Computed values

DFT-LDA predicts that CsSrH3 [Pm-3m] has a softest optical mode frequency at q = 0 (negative if unstable) of 68.73 cm⁻¹, a mean high-frequency relative permittivity of 3.628, a direction-averaged n(0) of 1.905 and a Δn (n_e − n_o) of 0.000. rVV10 gives HfMo2Se8 [P-3m1] a softest optical mode frequency at q = 0 (negative if unstable) of -33.79 cm⁻¹. PET-OMat-S (machine-learned potential) predicts that Sc4Ag2InAl [R-3m] has a softest optical mode frequency at q = 0 (negative if unstable) of 51.46 cm⁻¹. GGA-PBEsol gives Ni2B [P63/mmc] a softest optical mode frequency at q = 0 (negative if unstable) of 83.41 cm⁻¹. DFT-LDA predicts that ordered Ge0.125Si0.875 [I-42m] has a softest optical mode frequency at q = 0 (negative if unstable) of 127.5 cm⁻¹. r²SCAN+D3(BJ) predicts that C12H4I4O2S4 [P-1] has a softest optical mode frequency at q = 0 (negative if unstable) of 35.01 cm⁻¹. PET-OMAD-S (machine-learned potential) predicts that Ba4AlInSn2Bi2 [Pm] has a softest optical mode frequency at q = 0 (negative if unstable) of 35.71 cm⁻¹. GGA-PBEsol predicts that In2BP2As [I-4m2] has a softest optical mode frequency at q = 0 (negative if unstable) of 42.62 cm⁻¹. MEAM (force field) predicts that MnNi2Co [I4/mmm] has a softest optical mode frequency at q = 0 (negative if unstable) of 197.3 cm⁻¹. GGA-PBEsol gives MgTiGa2 [P4/mmm] a softest optical mode frequency at q = 0 (negative if unstable) of 146.0 cm⁻¹. optB88-vdW gives RbCuF6 [R-3m] a softest optical mode frequency at q = 0 (negative if unstable) of -79.59 cm⁻¹. MACE-MPA-0+D3(BJ) (machine-learned potential) gives Cs2Pb2STe2 [C2/m] a softest optical mode frequency at q = 0 (negative if unstable) of 10.62 cm⁻¹.